[RPBE//rev-vdW-DF2] elementary step CNH* → NH* + C* on CoSi2(111) with Si termination (remark: the surface itself rearranges): activation barrier relative to the adsorbed reactant = 1.95 eV
[rev-vdW-DF2] CH3C(CH)CH on the mixed aluminum/scandium-terminated Al3Sc (111) surface: d_min(C–Al), adsorbate C to surface Al = 2.03 Å, d_min(C–Sc), adsorbate C to surface Sc = 2.35 Å, d_C–H of the adsorbed species = 1.10 Å, longest carbon-carbon bond length in the adsorbate = 1.51 Å
[LDA] t-phase Hf0.5Zr0.5O2 (P42/nmc) with 6.25% Gd (cation-site basis) and 1.56% compensating O vacancies (O-site basis), in-plane lattice fixed to the polar phase's (111) plane at +2% biaxial strain, most stable orientation of this phase, one Hf15Zr15Gd2O63 special quasirandom structure (remark: the same calculation in r2SCAN+rVV10 missed its lab check; the tetragonal cell is distorted, and is tetragonal only on average): mean strain-clamped static permittivity, electronic plus ionic = 33.8, static ε^S_33 in the film frame, fourfold axis at ~55° to the film normal = 29.2, smallest principal value of ε_r^S (static) = 21.1, second-largest principal static permittivity at constant strain = 37.2, largest principal static dielectric constant at fixed strain = 42.9
[r2SCAN] a-In–Ga–Zn–O with cation ratio In:Ga:Zn = 1:3:6, O atom (bonded to 2 Ga and 1 Zn; 3.80 Å from the defect) at an O vacancy (charge +2; the missing O was bonded to 1 In, 1 Ga and 1 Zn; nearest metals Ga at 2.3 Å, Zn at 2.4 Å, In at 2.5 Å, Ga at 2.7 Å and Zn at 3.2 Å) (remark: not checked against measurements; a learned potential made the glass; without the cell's charged background, about 0.2 eV higher per unit of positive charge; with the core hole its sign may differ): initial-state contribution to the O 1s binding energy shift from the average over O atoms in the defect-free film = -0.19 eV, change in the atom's initial-state O 1s binding energy on introducing the defect = 0.04 eV
[r2SCAN] beta-Ga2O3 [C2/m, no. 12], Al_Ga–H_i, charge +1, at a 6-fold site of Ga, Cs symmetry, local vibrational mode: the 2nd highest of 2, a bend or wag of H across its bond to O: harmonic frequency ω = 1027 cm^-1, harmonic vibrational frequency with ¹⁸O substituted for ¹⁶O at an O site 0.97 Å from the defect H atom = 1024 cm^-1
[r2SCAN+rVV10] rocksalt-structured Al0.67Sc0.33N with substitutional In at a cation fraction of 16.7%, fully relaxed, single Al24Sc16In8N48 SQS: average Bader charge per Al atom = 2.51 e, average Bader charge per Sc atom = 1.91 e, average Bader charge per In atom = 1.65 e, average Bader charge per N atom = -2.17 e
[transition-state theory on RPBE with r2SCAN+rVV10's prefactor] isolated Mo adatom on Cu(100) under 1.5% biaxial tensile strain (remark: not checked against measurements; the prefactor is assumed, and may be tenfold off): rate constant k_ex(25 °C) per path for exchange with a surface atom = 1000 s⁻¹, rate constant k_ex(100 °C) per path for exchange with a surface atom = 80000 s⁻¹, rate constant k_ex(250 °C) per path for exchange with a surface atom = 1.1e+07 s⁻¹, rate constant k_ex(400 °C) per path for exchange with a surface atom = 1.8e+08 s⁻¹
[r2SCAN] NbAs [I4_1md, no. 109], unsupported (001) film with a thickness of 1.77 nm, made, asymmetric slab of 12 atomic layers, Nb-terminated top surface with an ordered N adlayer at 8.3 atoms/nm², T = 300 K, transport along the lower-conductance in-plane <100> direction, projected onto atomic spheres: relative contribution of atomic layer 6 from the top (arsenic) to the ballistic conductance = 2.2 %, relative contribution of atomic layer 7 from the top (niobium) to the ballistic conductance = 13.0 %, relative contribution of atomic layer 8 from the top (arsenic) to the ballistic conductance = 1.4 %, relative contribution of atomic layer 9 from the top (niobium) to the ballistic conductance = 9.4 %, relative contribution of atomic layer 10 from the top (arsenic) to the ballistic conductance = 2.0 %, relative contribution of atomic layer 11 from the top (niobium) to the ballistic conductance = 11.2 %
[harmonic transition-state theory on RPBE//rev-vdW-DF2] SiCl3* ⟶ SiCl2* + Cl* at the Si-terminated (011) facet of PtSi (lattice constants b < a < c): base-10 logarithm of the forward reaction rate constant in s⁻¹ at 200 °C = 5.3, base-10 logarithm of the forward reaction rate constant in s⁻¹ at 300 °C = 6.6, base-10 logarithm of the forward reaction rate constant in s⁻¹ at 400 °C = 7.5, log10(k_rev/s⁻¹) at 300 °C, per site at unit coverages = 4.8
[LAK on r2SCAN geometries] amorphous InGaZnO4 of low density (5.53 g/cm³), O atom (bonded to 1 In and 2 Ga; 3.45 Å from the defect) at an O vacancy (charge +2; the missing O was bonded to 2 In, 1 Ga and 1 Zn; nearest metals Ga at 2.2 Å, In at 2.3 Å, In at 2.6 Å, Zn at 3.7 Å and Zn at 3.7 Å) (remark: such values missed their lab check; a learned potential made the glass; includes a lasting rearrangement of the glass): ¹⁷O C_Q = 4.13 MHz
[PBEsol ΔSCF on r2SCAN+rVV10 geometries] (101) surface of α-cristobalite SiO2 with a single-silanol density of 4.9 nm⁻², C atom (bonded to 3 H and 2 Al) of intact adsorbed Al2Me6, surface coverage 0.61 nm⁻² (remark: not checked against measurements; partly dissociated, with a bond stretched by over 18%): core-level C 1s binding-energy shift (relative to C bonded to 3 H and 2 Al in gaseous Al2Me6) = -0.81 eV
[harmonic transition-state theory on optB88-vdW//rev-vdW-DF2] the reaction Al(N(CH3)2)F2* → AlF2* + N(CH3)2* on Al/Ir-terminated IrAl(110) (remark: the same calculation in rev-vdW-DF2 missed its lab check on barriers): base-10 logarithm of the forward reaction rate constant in s⁻¹ at 200 °C = 2.7, base-10 logarithm of the forward reaction rate constant in s⁻¹ at 300 °C = 4.5, base-10 logarithm of the forward reaction rate constant in s⁻¹ at 400 °C = 5.8, log10(k_rev/s⁻¹) at 300 °C, per site at unit coverages = 8.5, log10 of the reaction probability per gas-surface collision at 300 °C = 0.0